formula, symmetry, system, theory, remark, result
orthorhombic SnCdSTe, Pmm2, -, HSE06, -, N(E) within ~0.2 eV of EF 0.026 states/eV per atom
tetragonal Pd2Fe2Cr, I4/mmm, under an applied pressure of 3 GPa, PBEsol+SOC, doubtful: the result may owe much to the strain of another method's geometry, N(E) within ~0.2 eV of EF 1.049 states/eV per atom; highest spin magnetic moment among all atomic sites 2.496 Bohr magnetons
tetragonal AlTa, I41/amd, -, WC, -, N(E) within ~0.2 eV of EF 0.591 states/eV per atom; ⟨vF⟩ 4.826 10⁵ m/s
hexagonal Cu4SrBa, P6/mmm, -, PBEsol, -, N(E) within ~0.2 eV of EF 0.445 states/eV per atom; modulus of rigidity (Hill average) 23.30 GPa; E_VRH 60.38 GPa; c11 87.94 GPa; c12 43.29 GPa; c13 31.33 GPa
tetragonal AlPt6Sc, P4/mmm, -, r²SCAN+SOC, -, N(E) within ~0.2 eV of EF 0.629 states/eV per atom
Zr2RuSi2, Immm, -, r²SCAN+rVV10, -, N(E) within ~0.2 eV of EF 0.514 states/eV per atom
hexagonal Ti4GeC2P, P-6m2, lattice fixed to that of Hf4GeC2P, r²SCAN-L, "doubtful: the average over energy may be far from the value at the Fermi level itself, and can even change the other way", N(E) within ~0.2 eV of EF 0.449 states/eV per atom
cubic SnMg, Pm-3m, lattice fixed to that of InSn, rVV10, -, N(E) within ~0.2 eV of EF 0.516 states/eV per atom